We ran CCSD(T)//ωB97X-D3(BJ) on the gas-phase dissociative electron attachment e⁻ + ZrCl2(NH2)2 → ZrCl(NH2)2 + Cl⁻ (remark: not checked against measurements) and found that its thermochemical reaction threshold ΔE(0 K) is 1.56 eV.
We ran r2SCAN on r2SCAN+rVV10 geometries on reacted MeSO3H (split into CH3O2S (on W) and OH (on W)) on bare W(110) surface (surface coverage 0.88 nm⁻²) (remark: other products may be lower) and found that its work function after adsorption is 4.13 eV.
We ran r2SCAN+rVV10 on the reaction C6H9* + H2 → hexyne + H* at a full inhibitor layer of 3-hexyne (bound by hexyne → C6H9* + ½ H2; 2.8 per nm²) on TiN (100), bare (cell footprint 1.78 nm²) and found that its dTS(H–C) of the bond formed in the reaction is 1.35 Å, its H-H distance at the transition state, for a bond that the reaction breaks is 1.01 Å, its smallest of the 3 scissile carbon–titanium bond distances at the transition state is 2.42 Å, its longest carbon–titanium distance in the transition state among the 3 such bonds broken in the reaction is 3.82 Å, its lower bound on the saddle-point imaginary frequency is 743 cm^-1 and its ΔZPE‡ relative to the separated reactants is 0.08 eV.
When an isolated pair of neutral Be and Rb atoms (lowest electronic state found, head-on collision, by centre-of-mass energy) is calculated with scalar-relativistic ωB97M-V (remark: not checked against measurements), the r_min(E = 1000 eV) is 0.3396 Å and the r_min(E = 3000 eV) is 0.1984 Å.
We ran optB86b-vdW on r2SCAN geometries on the point defect Pt_Al in CuAl2 (I4/mcm) (remark: not checked against measurements) and found that its heat of solution of platinum (references: bulk Pt and bulk Al) is -0.71 eV.
We ran HISS on the point defect Fe_i in beta-Si3N4 (total spin moment of 2 μB in the 0 charge state and 3 μB in the -1 charge state, with a metastable structure in the 0 charge state) (remark: a lower electronic state was found; such barriers missed their lab check, and real ones can be far lower) and found that its ΔEb for h⁺ capture (Marcus), initial charge state -1 is 1.32 eV.
We ran ωB97X-D3(BJ) on the gas-phase abstraction Cu(iPr-amd) + H → Cu(CH3CH(CH3)NC(CH2)NCH(CH3)CH3) + H2 (iPr-amd: N,N'-diisopropylacetamidinate) and found that its C–H bond distance (reacting bond, first reactant) is 1.10 Å, its Mayer bond order in reactant 1 of the C–H bond involved in the reaction is 0.94, its Cu Hirshfeld charge (first reactant) is 0.36 e and its reaction-centre C charge in the first reactant by Hirshfeld partitioning is -0.11 e.
When the reaction PH2C(CH3)3(g) → PHC(CH3)3* + H* (dissociative adsorption) at the two atoms of one dimer (bare Si and bare Si) on otherwise Cl-saturated Si(001)(2×1) (cell cross-section 2.36 nm² parallel to the surface) is calculated with transition-state theory on rev-vdW-DF2//r2SCAN+rVV10 (remark: r2SCAN+rVV10 missed its lab check on barriers), the log10 of the rate constant in s⁻¹ from the adsorbed state at 400 °C is 6.9, the log10 of the rate constant in s⁻¹ from the adsorbed state at 600 °C is 8.3, the log10 of the rate constant in s⁻¹ from the adsorbed state at 800 °C is 9.2 and the log10 of the rate constant in s⁻¹ from the adsorbed state at 1000 °C is 9.8.
When the splitting of adsorbed CH2N into adsorbed HCN and one hydrogen adatom on the silicon-terminated (210) face of TiSi (axis lengths b < c < a) is calculated with rev-vdW-DF2, the TS C···H distance (bond cleavage) is 1.58 Å, the modulus of the imaginary harmonic frequency of the transition structure on a rigid slab is 918 cm^-1, the net Bader charge on the adsorbate in the activated complex is -1.95 e and the ΔZPE‡ (forward) is -0.15 eV.
We ran ωB97M-V/SMD//B3LYP-D4 with 12 explicit outer waters plus a DLPNO-CCSD(T) correction found without them on ligand substitution in water ([Au(H2O)2]⁺ + C3H4N2 ⇄ [Au(C3H4N2)(H2O)]⁺ + H2O) (ligand, in any protonation state: pyrazole) (remark: the same calculation in ωB97M-V/SMD missed its lab check; the method's mean absolute error on like measurements is 2.3 log units) and found that its log K for binding at 25 °C is 11.0.
We ran HISS on an interstitial O2 molecule in amorphous InGaZnO4 of low density (5.53 g/cm³) (at a site beside a void where it rests at charge 0 as a triplet O2 molecule, with O bonded to no metal, and O bonded to Zn at 2.28 Å) (remark: a learned potential made the glass; not checked against measurements, and a related check on crystals missed; one site in one model) and found that its defect correlation energy U_eff is 0.86 eV.
We ran r2SCAN+rVV10 on the etch step *Al + *OH + HF(g) → *Al-F + H2O(g) (HF turning OH into H2O) on AlN(0001) with every outermost Al singly capped (OH:H2O = 3:1) (simulation cell with a 1.00 nm² cross-section parallel to the surface) (remark: the polar slab has an unscreened field; the surface is metastable, as it has a lower form) and found that its r(Al-F) at the TS, bond formed is 2.95 Å, its r(O-H) at the TS, bond formed is 1.27 Å, its F-H separation at the saddle point (bond broken in the reaction) is 1.08 Å, its O-Al separation at the saddle point (bond broken in the reaction) is 1.79 Å and its lower bound on the imaginary frequency of the first-order saddle point is 50 cm^-1.